- RuBaF6 (space group R-3): r2SCAN compression modulus 42 GPa
- GaB (space group Im-3): r2SCAN atomic volume 14.2 Å3/atom
- lithium pyroarsenate (space group P-1): r2SCAN ion-clamped dielectric constant (r²SCAN) 2.62
- IrMgNaH6 (space group F-43m): r2SCAN density ρ 5.17 g/cc, energy above the convex hull of competing phases 22 meV per atom, cohesive energy per atom 3.11 eV per atom
- WMgSrBaO6 (space group F-43m): HSE06 calculated lowest direct bandgap 4.40 eV
- ZrCo4Rh5 (space group P4/m): r2SCAN density ρ 10.28 g/cc, energy above the convex hull of competing phases 117 meV per atom, cohesive energy per atom 5.37 eV per atom, DOS(EF) 0.75 per eV per atom
- Ge-fresnoite (barium titanium germanate) (space group P4bm): derived from DFT (r2SCAN) starting DFT (r2SCAN) gap for G0W0 4.46 eV
- strontium carbide (space group P2): PBEsol energy above the convex hull of competing phases 128 meV per atom
- Fe4NbZr (space group F-43m): r2SCAN E_form -0.09 eV per atom
- K3TiMn2As3S (space group Cm), (010) surface: r2SCAN+rVV10 ionization potential (IP) 2.68 eV
- sodium nitrate (space group P4_332): GW (G0W0 from r2SCAN) calculated band gap 9.60 eV
- Ni3CoScAs4 (space group Pmm2): r2SCAN+rVV10 largest local moment 2.06 μB, unsigned degree of spin polarisation at EF 15 %
- La4Cu3In5 (space group P-6m2), (0001) surface: PBEsol surface formation energy 1.05 J/m2
- LuIrO4 (space group P21/c): HSE06 atomic volume 11.8 Å3/atom
- Al4O5 (space group P-1): r2SCAN atomic volume 9.9 Å3/atom
- CoMn2Si3 (space group P2_1): r2SCAN (remark: the magnetic order is undecided) magnetization M 0.00 μB per atom